Simulation summary

HSE06 on r2SCAN geometries run on non-crystalline InGaZnO₄ formed by cooling at 3 kelvin per picosecond, O atom (bonded to 2 In and 1 Zn; 3.65 Å from the defect) at an O vacancy holding one H (charge +1; as H on metal; the missing O was bonded to 2 In and 1 Zn; nearest metals Zn at 2.1 Å, In at 2.1 Å, In at 2.1 Å, Ga at 3.0 Å and Zn at 3.5 Å) (remark: such values missed their lab check; a learned potential made the glass; the sign means little, as η is near 1) finished: ¹⁷O quadrupole coupling constant (C_Q) = -5.26 MHz
r2SCAN meta-GGA run on non-crystalline In–Ga–Zn oxide with [In]:[Ga]:[Zn] = 1:3:6, O atom (bonded to 1 In, 1 Ga and 1 Zn; 3.49 Å from the defect) at an O vacancy (charge 0; the missing O was bonded to 1 In, 1 Ga and 1 Zn; nearest metals Ga at 1.7 Å, In at 1.8 Å, Zn at 2.5 Å, Zn at 3.3 Å and Zn at 3.5 Å) (remark: such values missed their lab check; a learned potential made the glass) finished: ¹⁷O quadrupole coupling constant (C_Q) = 4.84 MHz, EFG tensor asymmetry = 0.74
r2SCAN meta-GGA run on amorphous In-Ga-Zn oxide (In:Ga:Zn = 1:3:2), O atom (bonded to 1 In, 1 Ga and 1 Zn at 1.83 to 2.08 Å), defect-free, quenched sample 4 (remark: such values missed their lab check; a learned potential made the glass) finished: ¹⁷O quadrupole coupling constant (C_Q) = 4.35 MHz, EFG tensor asymmetry = 0.82
HSE06 on r2SCAN geometries run on amorphous oxide of In and Zn in the atomic ratio 1:3, O atom (bonded to 2 In and 3 Zn at 2.06 to 2.23 Å), no defects, quench #2 (remark: such values missed their lab check; a learned potential made the glass) finished: ¹⁷O quadrupole coupling constant (C_Q) = -1.43 MHz
HSE06 on r2SCAN geometries run on amorphous In-Ga-Zn oxide (In:Ga:Zn = 2:1:1), O atom (bonded to 1 In, 1 Ga and 1 Zn; 3.32 Å from the defect) at interstitial H (charge -1; as a hydroxyl; nearest metals Ga at 2.4 Å, In at 2.7 Å, In at 2.9 Å, Zn at 2.9 Å and In at 3.1 Å) (remark: such values missed their lab check; a learned potential made the glass; the structure isn't a minimum in HSE06; it may ionize in a larger cell; metals trap two of the electrons, and in HSE06 such forms are almost never as stable as charge +1; includes a lasting rearrangement of the glass) finished: ¹⁷O quadrupole coupling constant (C_Q) = 5.66 MHz
LAK on r2SCAN geometries run on amorphous oxide of In and Zn in the atomic ratio 5:1, O atom (neighbours In at 2.04 Å (which has 5 O), In at 2.05 Å (5 O), In at 2.09 Å (4 O); 2.63 Å from the defect) at interstitial H (charge -1; as H on metal; nearest metals In at 1.9 Å, In at 2.3 Å, Zn at 2.6 Å, Zn at 2.9 Å and In at 3.2 Å) (remark: such values missed their lab check; a learned potential made the glass; usually not the lowest form at this charge) finished: ¹⁷O quadrupole coupling constant (C_Q) = 4.57 MHz, EFG tensor asymmetry = 0.20
LAK on r2SCAN geometries run on amorphous In-Ga-Zn oxide (In:Ga:Zn = 2:3:1), O atom (bonded to 1 In and 2 Ga; to 3 Ga without the defect; 2.52 Å from the defect) at interstitial H (charge -1; as H on metal; nearest metals Ga at 1.5 Å, Ga at 1.9 Å, Ga at 3.1 Å, Ga at 3.6 Å and In at 3.8 Å) (remark: such values missed their lab check; a learned potential made the glass; usually not the lowest form at this charge; includes a lasting rearrangement of the glass) finished: ¹⁷O quadrupole coupling constant (C_Q) = 2.63 MHz
HSE06 on r2SCAN geometries run on a-In₂O₃, O atom (bonded to 4 In; 3.50 Å from the defect) at interstitial H (charge -1; as a hydroxyl; nearest metals In at 2.6 Å, In at 2.7 Å, In at 3.0 Å, In at 3.1 Å and In at 3.2 Å) (remark: such values missed their lab check; a learned potential made the glass; it may ionize in a larger cell; metals trap two of the electrons, and in HSE06 such forms are almost never as stable as charge +1; includes a lasting rearrangement of the glass) finished: ¹⁷O quadrupole coupling constant (C_Q) = 1.33 MHz
r2SCAN meta-GGA run on non-crystalline In–Ga–Zn oxide with [In]:[Ga]:[Zn] = 3:1:2, O atom (bonded to 2 In, 1 Ga and 1 Zn; 2.75 Å from the defect) at interstitial H (charge +1; as a hydroxyl; nearest metals Ga at 2.7 Å, In at 2.8 Å, In at 2.8 Å, In at 2.8 Å and Zn at 2.9 Å) (remark: such values missed their lab check; a learned potential made the glass; includes a lasting rearrangement of the glass) finished: ¹⁷O quadrupole coupling constant (C_Q) = 3.09 MHz, EFG tensor asymmetry = 0.36
LAK on r2SCAN geometries run on non-crystalline In–Ga–Zn oxide with [In]:[Ga]:[Zn] = 2:2:1, O atom (bonded to 2 In and 1 Ga; 3.38 Å from the defect) at interstitial H (charge -1; as a hydroxyl; nearest metals In at 2.6 Å, Ga at 2.7 Å, In at 2.8 Å, In at 2.9 Å and In at 2.9 Å) (remark: such values missed their lab check; a learned potential made the glass; the structure isn't a minimum in HSE06; metals trap two of the electrons, and in HSE06 such forms are almost never as stable as charge +1; includes a lasting rearrangement of the glass) finished: ¹⁷O quadrupole coupling constant (C_Q) = 4.11 MHz
LAK on r2SCAN geometries run on amorphous oxide of Ga and Zn in the atomic ratio 1:1, O atom (bonded to 2 Ga; 2.80 Å from the defect) at an O vacancy holding one H (charge -1; as H on metal; the missing O was bonded to 1 Ga and 3 Zn; nearest metals Ga at 1.5 Å, Zn at 1.7 Å, Zn at 1.8 Å, Zn at 2.0 Å and Ga at 3.3 Å) (remark: such values missed their lab check; a learned potential made the glass; metals trap two of the electrons, and in HSE06 such forms are almost never as stable as charge +1; the sign means little, as η is near 1) finished: ¹⁷O quadrupole coupling constant (C_Q) = 3.92 MHz
r2SCAN with semicore states run on amorphous oxide of In and Zn in the atomic ratio 2:1, O atom (bonded to 4 In at 2.14 to 2.28 Å) (the highest in coupling of 3 such), no defects, quench #1 (remark: such values missed their lab check; a learned potential made the glass) finished: ¹⁷O quadrupole coupling constant (C_Q) = 3.02 MHz
LAK on r2SCAN geometries run on amorphous In-Ga-Zn oxide (In:Ga:Zn = 1:1:4), O atom (bonded to 3 In and 1 Zn at 1.99 to 2.41 Å), defect-free, quenched sample 1 (remark: such values missed their lab check; a learned potential made the glass) finished: ¹⁷O quadrupole coupling constant (C_Q) = -2.18 MHz
LAK on r2SCAN geometries run on amorphous oxide of In and Zn in the atomic ratio 1:1, O atom (bonded to 1 In and 3 Zn; 3.57 Å from the defect) at interstitial H (charge -1; as H on metal; nearest metals In at 1.8 Å, Zn at 1.9 Å, In at 2.5 Å, In at 2.8 Å and Zn at 2.8 Å) (remark: such values missed their lab check; a learned potential made the glass; usually not the lowest form at this charge) finished: ¹⁷O quadrupole coupling constant (C_Q) = -2.23 MHz
LAK on r2SCAN geometries run on non-crystalline In–Ga–Zn oxide with [In]:[Ga]:[Zn] = 4:2:3, O atom (bonded to 2 In and 1 Ga; 3.91 Å from the defect) at interstitial H (charge -1; as H on metal; nearest metals In at 1.9 Å, In at 2.1 Å, In at 3.0 Å, Zn at 3.3 Å and Ga at 3.6 Å) (remark: such values missed their lab check; a learned potential made the glass; usually not the lowest form at this charge) finished: ¹⁷O quadrupole coupling constant (C_Q) = 4.27 MHz
HSE06 on r2SCAN geometries run on amorphous oxide of In and Zn in the atomic ratio 1:5, O atom (bonded to 1 In and 3 Zn; 3.20 Å from the defect) at interstitial H (charge +1; as a hydroxyl; nearest metals Zn at 2.4 Å, Zn at 2.5 Å, Zn at 2.6 Å, Zn at 2.6 Å and Zn at 2.7 Å) (remark: such values missed their lab check; a learned potential made the glass; includes a lasting rearrangement of the glass) finished: ¹⁷O quadrupole coupling constant (C_Q) = -2.95 MHz
r2SCAN meta-GGA run on amorphous In-Ga-Zn oxide (In:Ga:Zn = 3:1:1), O atom (bonded to 2 In, 1 Ga and 1 Zn at 1.85 to 2.30 Å), defect-free, quenched sample 4 (remark: such values missed their lab check; a learned potential made the glass) finished: ¹⁷O quadrupole coupling constant (C_Q) = -3.16 MHz, EFG tensor asymmetry = 0.82
HSE06 on r2SCAN geometries run on non-crystalline In–Ga–Zn oxide with [In]:[Ga]:[Zn] = 2:1:3, O atom (bonded to 4 In; 3.50 Å from the defect) at interstitial H (charge -1; as a hydroxyl; nearest metals Zn at 2.4 Å, Ga at 2.5 Å, In at 2.7 Å, In at 2.7 Å and In at 2.7 Å) (remark: such values missed their lab check; a learned potential made the glass; metals trap two of the electrons, and in HSE06 such forms are almost never as stable as charge +1; includes a lasting rearrangement of the glass) finished: ¹⁷O quadrupole coupling constant (C_Q) = 2.71 MHz
r2SCAN meta-GGA run on non-crystalline In–Ga–Zn oxide with [In]:[Ga]:[Zn] = 5:1:3, O atom (bonded to 2 In, 1 Ga and 1 Zn; 3.59 Å from the defect) at an O vacancy holding one H (charge -1; as H on metal; the missing O was bonded to 2 In, 1 Ga and 1 Zn; nearest metals In at 1.8 Å, In at 1.9 Å, In at 2.7 Å, In at 3.3 Å and Ga at 3.6 Å) (remark: such values missed their lab check; a learned potential made the glass; it may ionize in a larger cell; metals trap two of the electrons, and in HSE06 such forms are almost never as stable as charge +1) finished: ¹⁷O quadrupole coupling constant (C_Q) = 2.48 MHz, EFG tensor asymmetry = 0.26
LAK on r2SCAN geometries run on amorphous oxide of In and Zn in the atomic ratio 1:2, O atom (bonded to 1 In and 3 Zn; 2.74 Å from the defect) at an O vacancy holding two H (charge +2; as one H on metal and a hydroxyl; the missing O was bonded to 2 In and 2 Zn; nearest metals Zn at 1.9 Å, In at 2.0 Å, In at 2.3 Å, Zn at 3.0 Å and Zn at 3.5 Å) (remark: such values missed their lab check; a learned potential made the glass) finished: ¹⁷O quadrupole coupling constant (C_Q) = -2.31 MHz
LAK on r2SCAN geometries run on amorphous oxide of In and Ga in the atomic ratio 1:1, O atom (neighbours Ga at 1.85 Å (which has 4 O), In at 2.04 Å (4 O), In at 2.14 Å (6 O); H at 2.26 Å; 2.26 Å from the defect) at interstitial H (charge -1; as H on metal; nearest metals Ga at 1.5 Å, In at 1.9 Å, In at 3.1 Å, Ga at 3.2 Å and Ga at 3.2 Å) (remark: such values missed their lab check; a learned potential made the glass; usually not the lowest form at this charge) finished: ¹⁷O quadrupole coupling constant (C_Q) = 3.30 MHz, EFG tensor asymmetry = 0.80
r2SCAN meta-GGA run on non-crystalline In–Ga–Zn oxide with [In]:[Ga]:[Zn] = 1:1:2, O atom (bonded to 3 In and 1 Zn at 1.88 to 2.48 Å), no defects, quench #2 (remark: such values missed their lab check; a learned potential made the glass) finished: ¹⁷O quadrupole coupling constant (C_Q) = 3.91 MHz, EFG tensor asymmetry = 0.47
LAK on r2SCAN geometries run on non-crystalline In–Ga–Zn oxide with [In]:[Ga]:[Zn] = 1:2:1, O atom (bonded to 1 In, 1 Ga and 1 Zn; 2.52 Å from the defect) at an O vacancy holding one H (charge +1; as H on metal; the missing O was bonded to 1 In and 2 Ga; nearest metals Ga at 1.9 Å, In at 2.0 Å, Ga at 2.9 Å, In at 3.1 Å and Zn at 3.3 Å) (remark: such values missed their lab check; a learned potential made the glass; includes a lasting rearrangement of the glass) finished: ¹⁷O quadrupole coupling constant (C_Q) = 5.35 MHz